Sn4PbS5 (I4/mmm) | MACE-MPA-0 (machine-learned potential) | lowest optical phonon at the zone centre (negative if imaginary): -56.37 cm⁻¹
In2RuLi (Fm-3m) | SevenNet-0 (machine-learned potential) | lowest optical phonon at the zone centre (negative if imaginary): 94.16 cm⁻¹
ordered Mg0.5Zn0.5SiO3 (R3) | MACE-MPA-0 (machine-learned potential) | lowest optical phonon at the zone centre (negative if imaginary): 136.0 cm⁻¹
ordered Si0.5Ge0.5 (I-4m2), under biaxial strain of -2.4% in the (001) plane, other dimensions fixed | GFN1-xTB (tight binding) | lowest optical phonon at the zone centre (negative if imaginary): 64.87 cm⁻¹